Computed values

Q: What does r2SCAN give for GaSbO4 in P2/c?
A: The avg. NN distance at the Sb site (6 neighbors) is 1.996 Å.

Task: estimate the RPA@r²SCAN result for TaRu4 in I4/m.
Answer: enthalpy of formation -0.1 eV per atom

Q: What does r2SCAN give for Ag8Fe in I4/mmm (remark: not the ground state; doubtful: the run may have ended in a false, metastable or unconverged electronic or spin state)?
A: The lowest Γ-point phonon frequency excluding acoustic modes (imaginary reported as negative) is -176.2 cm^-1.

Task: estimate the PBEsol result for Ga6AlAsSb6 in R3m (at 1 GPa).
Answer: volume 27 Å3/atom

Q: What does r2SCAN give for UCoGa5 in P4/mmm (under biaxial strain of +0.5% in the (001) plane)?
A: The density of states N(E) averaged over approximately EF ± 0.2 eV is 0.467 states/eV per atom, the strain energy is 0.595 meV atom⁻¹ and the mean biaxial stress (tension positive) is 1.088 GPa.

Task: estimate the SCAN result for WGe2 in Pnma.
Answer: density of states N(E) averaged over approximately EF ± 0.4 eV 0.122 states/eV per atom

Task: estimate the PBEsol result for Ni2Ag2Cu3Al3 in Cm (under an applied pressure of 9 GPa).
Answer: density of states N(E) averaged over approximately EF ± 0.2 eV 0.371 states/eV per atom

Q: What does PET-OMat-S (machine-learned potential) give for PuOs2Sn2 in I4/mmm (remark: without LO-TO splitting)?
A: The highest phonon wavenumber at q = 0 (without LO–TO splitting) is 226 cm^-1.

Q: What does optB88-vdW give for C5N4 in R3c?
A: The volume is 13 Å3/atom.

Q: What does PET-OMat-S (machine-learned potential) give for FeRu4CoAl6 in Amm2 (remark: not the ground state)?
A: The enthalpy of formation is -0.6 eV per atom.

Q: What does PBEsol give for Na2BeGeSb2 in P3m1?
A: The enthalpy of formation is -0.2 eV per atom.

Task: estimate the r2SCAN result for Mn3Ag2 in I4/mmm.
Answer: bulk modulus B 83 GPa

Q: What does PBEsol give for Ba2HgP2 in Cmc21?
A: The hole eff. mass (directional harmonic avg.) is 0.280 mₑ.

Q: What does BLYP give for Hf4NbFe5 in P4/mmm (spin polarization neglected) (remark: doubtful: it includes the strain energy of another functional's geometry)?
A: The E − EFM (reference started ferromagnetic) is 23.12 meV per Fe atom.

Task: estimate the r2SCAN result for LiZr4In in Cmmm.
Answer: ρ_calc 6.116 g/cm3, mean nearest-neighbor separation 3.054 Å, cell length a 4.301 Å, b-axis length 14.17 Å, unit cell dimension c 4.336 Å and avg. NN distance at the Li site (12 neighbors) 3.171 Å

Q: What does r²SCAN+D3(BJ) give for NbVS4 in C2/m?
A: The enthalpy of formation is -1.2 eV per atom.